First-principles data

r2SCAN+rVV10 run on hydroxylated m-HfO2(-111) (2.3 terminal OH and 2.3 μ-OH per nm²), band of the bend of OH bonded to two Hf (the highest in wavenumber of 3 such; one mode per cell) at the reacting site after the step O-H* + HfBr4 → O-HfBr3* + HBr, slab model with a cell area of 1.3 nm² (remark: not checked against measurements; the product may have lower forms) finished: surface-normal component of the infrared intensity per cell = 0.7 km/mol
PBEsol ΔSCF on r2SCAN+rVV10 geometries run on surface of dried amorphous SiO2, with exposed Si atoms under strain and 1.4 free OH per square nanometre, surface Si atom (bonded to 4 O, and to N of the adsorbate; 1.5 Å below the adsorbate-free surface's top heavy atom) beside intact adsorbed SiH2(NEt2)2, at a coverage of 0.69/nm² (remark: its lab check passed, but had no case like this; one small patch, and a learned potential made the glass; the surface is metastable, as it has a lower form; at best metastable, as a reacted form is lower) finished: BE(Si 2p3/2) relative to E_vac of the surface prior to adsorption (single-line experimental calibration) = 108.75 eV, Si 2p3/2 CLS relative to the substrate component = 0.18 eV